Calculated properties

| Formula | Case | Method | Remark | non-dissociative adsorption energy (negative if bound) [eV] |
|---|---|---|---|---|
| bare TiN(100) | MoCl5 adsorbed on a full inhibitor layer of aniline (bound by aniline → C6H6N* + ½ H2; 4.5 per nm²), 1.78 nm² cell | optB88-vdW//r2SCAN+rVV10 | not checked against measurements; it binds more strongly between the inhibitors; its electronic state is in doubt; the adsorbed precursor is ionized, so this holds only at about one per cell | -1.17 |
| clean ruthenium (0001) surface | methoxo(methyl)bis(methylcyclopentadienyl)hafnium adsorbed on a full inhibitor layer of butanal (bound by butanal → C4H7O* + ½ H2; 3.8 per nm²), surface cell area 1.57 nm² | r2SCAN+rVV10 | not checked against measurements | -0.84 |
| clean tungsten (110) surface | (cyclopentadienyl)tris(dimethylamido)hafnium adsorbed on a full inhibitor layer of butylphosphonic acid (bound by BuPO3H2 → PC4H10O3* + ½ H2; 5.4 per nm²), surface cell area 1.48 nm² | optB88-vdW//r2SCAN+rVV10 | not checked against measurements | -0.91 |
| amorphous HfO2 with 6.7 OH per nm² | H2 adsorbed on a full inhibitor layer of (dimethylamino)trimethylsilane (bound by SiMe3(NMe2) + H* → SiC3H9* + C2H7N; 2.5 per nm²), 1.19 nm² cell | optB88-vdW//r2SCAN+rVV10 | r2SCAN+rVV10 missed its lab check on layers' densities and losses; one patch of a glass that a learned potential made | -0.17 |
| amorphous SiO2 surface bearing 4.1 OH groups per nm² | HfCl4 adsorbed on a full inhibitor layer of CF3COOH (bound by CF3COOH + OH* → C2O2F3* + H2O; 3.4 per nm²), less one molecule per cell,, surface cell area 1.45 nm² | r2SCAN+rVV10 | not checked against measurements; one patch of a glass that a learned potential made; the slab has a lower form | -0.96 |
| clean copper (111) surface | tricarbonyl(cycloheptatriene)molybdenum adsorbed, surface cell area 0.88 nm² | rev-vdW-DF2//r2SCAN+rVV10 | this method missed its lab check on desorption; the adsorbed molecule has a nearly broken bond | -0.82 |
| amorphous Al2O3 (7.2 OH per nm²) with Ru(EtCp)2 chemisorbed at a surface O-H site as O-Ru(EtCp)* after loss of one ethylcyclopentadiene molecule | H2 adsorbed, surface cell area 1.11 nm² | rev-vdW-DF2//r2SCAN+rVV10 | not checked against measurements; one patch of a glass that a learned potential made; the adsorbed molecule has a nearly broken bond; the slab has a lower form | -0.15 |
| clean molybdenum (110) surface | MoOCl4 adsorbed on a full inhibitor layer of (dimethylamino)trimethylsilane (bound by SiMe3(NMe2) → SiC5H14N* + ½ H2; 2.0 per nm²), surface cell area 1.54 nm² | rev-vdW-DF2//r2SCAN+rVV10 | not checked against measurements; the inhibitors move aside, over an unknown barrier | -2.92 |
| amorphous MoO3 slab with a surface OH density of 4.1 per nm², modeling the native oxide on molybdenum | tetrakis(dimethylamido)hafnium adsorbed on a full inhibitor layer of ethanol (bound by EtOH + OH* → C2H5O* + H2O; 3.4 per nm²), less one molecule per cell,, surface cell area 1.46 nm² | rev-vdW-DF2//r2SCAN+rVV10 | not checked against measurements; a structure isn't fully relaxed; its electronic state is in doubt; one patch of a glass that a learned potential made | -1.79 |
| β-Si3N4(0001) with surface group densities of 6.0 nm⁻² (OH) and 6.0 nm⁻² (NH) | 3-hexyne adsorbed, surface cell area 1.50 nm² | rev-vdW-DF2//r2SCAN+rVV10 | not checked against measurements; the slab has a lower form | -0.57 |
| W native oxide, modeled as a-WO3 with 4.1 OH/nm² | bis(acetylacetonato)dioxomolybdenum adsorbed, surface cell area 1.46 nm² | ωB97M-V//r2SCAN+rVV10 | not checked against measurements; one patch of a glass that a learned potential made | -1.40 |
| monoclinic ZrO2(-111), hydroxylated (4.5 bridging OH per nm²) | MoO2Cl2 adsorbed on a full inhibitor layer of butanethiol (bound by BuSH + OH* → C4H9S* + H2O; 3.0 per nm²), less one molecule per cell,, surface cell area 1.33 nm² | r2SCAN+rVV10 | not checked against measurements | -2.38 |